Task: estimate the PET-OMat-S (machine-learned potential) result for Fe3Pb (Fm-3m).
Answer: lowest q = 0 optical phonon frequency ν_opt (minus sign if imaginary) 137.0 cm^-1

Q: What does optB88-vdW give for zinc-blende SiGe (F-43m)?
A: The isotropic shear modulus μ (Hill approximation) is 55.84 GPa, the E_VRH is 132.7 GPa and the ΔE (vs. P3m1 phase) is 0.34 meV/atom.

Q: What does PET-MAD-S 1.6 (machine-learned potential) give for a two-dimensional crystal of CdSeMoO6 (-1.5% equibiaxial in-plane strain)?
A: The energy difference ΔE with respect to the unstrained lattice is 2.820 meV/atom and the average in-plane stress (tensile positive) is -2.086 N/m.

Task: estimate the SevenNet-0 (machine-learned potential) result for Ni3TeO6 (R3) (+1% equibiaxial strain in (0001)).
Answer: energy difference ΔE with respect to the unstrained lattice 1.640 meV/atom and average in-plane stress (σxx + σyy)/2 (tensile > 0) 2.439 GPa

Q: What does PBE give for Nb4VN5 (P-6m2) (-1% equibiaxial strain in (0001))?
A: The calculated energy band gap is 0.00 eV.

Task: estimate the MACE-MPA-0 (machine-learned potential) result for ordered Ta0.5Nb0.5Si2 (P2) (shear strain of +2.25% between the [001] and [100] directions).
Answer: energy difference ΔE with respect to the unstrained lattice 3.203 meV/atom and shear stress σs 3.116 GPa

Task: estimate the PBEsol result for ordered CdSe0.5S0.5 (P-4m2) (+2% [100] uniaxial strain, lateral dimensions fixed).
Answer: mean nearest-neighbour distance 2.577 Å, minimum distance from Cd to its nearest neighbors 2.553 Å and maximum first-shell bond length around cadmium 2.643 Å

Q: What does SevenNet-l3i5 (machine-learned potential) give for VSiCSn (P3m1)?
A: The elastic modulus C11 is 179.5 GPa, the elastic modulus C12 is 121.1 GPa, the elastic modulus C13 is 123.9 GPa, the elastic modulus C33 is 292.5 GPa and the elastic modulus C44 is -66.06 GPa.

Task: estimate the MACE-MPA-0 (machine-learned potential) result for FeCoPtNi (Pmmm) ([010] axis strained uniaxially by +0.75%).
Answer: V/N 12.6 Å³/atom

Q: What does PBE give for 4H-Cu (P63/mmc)?
A: The DOS at the Fermi level is 0.301 states/eV per atom and the average electron speed at the Fermi level is 9.778 10⁵ m/s.

Task: estimate the MACE-MPA-0 (machine-learned potential) result for Hf4WC5 (R-3m).
Answer: elastic modulus C44 223.9 GPa, Poisson's ratio (Hill) 0.233, longitudinal sound speed in the polycrystalline material 6.645 km s⁻¹, isotropic aggregate VS 3.922 km s⁻¹ and θD from elastic constants 564.4 K

Task: estimate the PBE result for Hf2SnSiO8 (I-4m2) (+2% biaxial strain in (100), no Poisson relaxation).
Answer: average electron effective mass 0.56 m0